Crystal, Symmetry, Case, Functional, Result
IrAl2, Cmcm, "(001) surface, 12.4 Å film", MACE-MPA-0 (machine-learned potential), surface energy σ 1.42 J m⁻²
SrRuRhSi2, I-4m2, "(100) surface, 6.2 Å film", r2SCAN, "near-Fermi-level density of states (DOS, window half-width ≈ 0.2 eV) 0.559 states/eV per atom"